- RuOF2 [P2_1]: r2SCAN meta-GGA hole effective mass along b 1.8 mₑ, m*h (22° off [101]) 11 mₑ
- LaHoH2I4 [P-6m2]: r2SCAN+rVV10 ab-plane hole mass 1.5 mₑ, hole effective mass along the c axis 35 mₑ
- C14H10N2O6V [P-1]: r2SCAN+rVV10 m*h (8° off [01−1]) 27 mₑ, valence-band hole effective mass at an angle of 8° to the reciprocal axis a* 45 mₑ
- Ag2ZnGeSe4 [I-4]: r2SCAN meta-GGA ab-plane hole mass 0.83 mₑ, hole effective mass along the c axis 0.38 mₑ
- Cu2Sc2Ge4O13 [P2_1/m]: r2SCAN meta-GGA mh* along a 8.9 mₑ, hole effective mass along b 15 mₑ
- CaCN2 [Pnma]: r2SCAN meta-GGA hole effective mass along the c axis 0.93 mₑ, hole effective mass along b 0.95 mₑ
- Ag3NbF8 [C222]: r2SCAN+rVV10 mh* along a 1.6 mₑ, hole effective mass along the c axis 2.1 mₑ
- Na5PuO4 [C2/m]: r2SCAN meta-GGA hole effective mass along b 0.91 mₑ, hole effective mass at 8 degrees from the crystallographic c direction 1.4 mₑ, valence-band hole effective mass at an angle of 8° to the reciprocal axis a* 5.2 mₑ
- V2OF5 [P1]: r2SCAN+U hole eff. mass (5° from a) 7.4 mₑ
- Ra(AsF6)2 [P1]: r2SCAN+rVV10 hole effective mass at 6° from the normal to the ab plane 20 mₑ
- Ba2CaZn3F12 [R-3m]: r2SCAN meta-GGA ab-plane hole mass 1.3 mₑ
- Tl3Ce2PuS6 [C2/m]: r2SCAN+rVV10 hole effective mass along b 30 mₑ